Calculated properties

beryllium-doped Hf0.5Zr0.5O2 in the polar Pca2_1 phase, Be on 3.12% of cation sites with compensating V_O on 1.56% of O sites ((111) film at +2% biaxial strain, one quasi-random Zr16Hf15BeO63 cell, single domain, axis 1 the long one and 3 along the polarization as counted from fluorite) was studied in LDA (remark: not checked against measurements), where its d33,eff of a clamped film along the film normal equals 1.51 pm/V.
Within LDA, calcium-doped HfO2 in the polar Pca2_1 phase, Ca on 6.25% of cation sites with compensating V_O on 3.12% of O sites ((001) film at 0% biaxial strain, one quasi-random Hf30Ca2O62 cell, single domain, axis 1 the long one and 3 along the polarization as counted from fluorite) (remark: not checked against measurements) is found to have a d33,eff of a clamped film along the film normal of -3.23 pm/V.
gallium-doped Hf0.5Zr0.5O2 in the polar Pca2_1 phase, Ga on 6.25% of cation sites with compensating V_O on 1.56% of O sites ((001) film at -3% biaxial strain, one quasi-random Hf15Zr15Ga2O63 cell, single domain, axis 1 the long one and 3 along the polarization as counted from fluorite) was studied in PBEsol (remark: not checked against measurements; functionals disagree widely), where its d33,eff of a clamped film along the film normal equals 0.31 pm/V.
Within LDA, wz-AlN with Hf and compensating vacancies on 6.25% and 2.08% of the cation lattice sites, respectively ((0001) film at -1% biaxial strain, one quasi-random Al44Hf3N48 cell, single domain) (remark: the same calculation in r2SCAN+rVV10 missed its lab check) is found to have a d33,eff of a clamped film along the film normal of 4.78 pm/V.
Within LDA, ZnO in the B4 (wurtzite) structure ((0001) film at -1% biaxial strain, single domain) (remark: not checked against measurements; may be wrong, to judge by measurements) is found to have a d33,eff of a clamped film along the film normal of 4.63 pm/V.
ZrO2, polar orthorhombic Pca21 structure, O sublattice 1.56% vacant with no charge compensation ((001) film at -2% biaxial strain, Zr32O63 cell, single domain, axis 1 the long one and 3 along the polarization as counted from fluorite) was studied in PBEsol (remark: not checked against measurements), where its d33,eff of a clamped film along the film normal equals -2.98 pm/V.
wurtzite Al0.67Sc0.33N co-doped with Ca (8.33% of cation sites) and Hf (8.33% of cation sites) (stress-free, one quasi-random Al24Sc16Hf4Ca4N48 cell, single domain) was studied in LDA (remark: the same calculation in r2SCAN+rVV10 missed its lab check; functionals disagree widely), where its d33,f of a substrate-clamped film along the c axis equals 43.58 pm/V.
polar orthorhombic (Pca21) ZrO2 with Sc on 6.25% of the cation sites and compensating vacancies on 1.56% of the O sites ((001) film at -1% biaxial strain, one quasi-random Zr30Sc2O63 cell, single domain, axis 1 the long one and 3 along the polarization as counted from fluorite) was studied in r2SCAN+rVV10 (remark: not checked against measurements), where its d33,eff of a clamped film along the film normal equals -2.80 pm/V.
polar o-ZrO2 with 6.25% of the cations replaced by Ti ((111) film at +2% biaxial strain, one quasi-random Zr30Ti2O64 cell, single domain, axis 1 the long one and 3 along the polarization as counted from fluorite) was studied in PBEsol (remark: not checked against measurements), where its d33,eff of a clamped film along the film normal equals -0.16 pm/V.
polar orthorhombic (Pca21) ZrO2 ((001) film at +1% biaxial strain, single domain, axis 1 the long one and 3 along the polarization as counted from fluorite) was studied in LDA (remark: not checked against measurements), where its d33,eff of a clamped film along the film normal equals -5.80 pm/V.
polar orthorhombic (Pca21) ZrO2 with La on 6.25% of the cation sites and Ta on 6.25% of the cation sites ((001) film at 0% biaxial strain, one quasi-random Zr28La2Ta2O64 cell, single domain, axis 1 the long one and 3 along the polarization as counted from fluorite) was studied in r2SCAN+rVV10 (remark: not checked against measurements), where its d33,eff of a clamped film along the film normal equals -5.48 pm/V.
Within PBEsol, wurtzite-type AlN with lutetium substituted on 16.7% of the cation sites ((0001) film at +1% biaxial strain, one quasi-random Al40Lu8N48 cell, single domain) (remark: the same calculation in r2SCAN+rVV10 missed its lab check) is found to have a d33,eff of a clamped film along the film normal of 9.03 pm/V.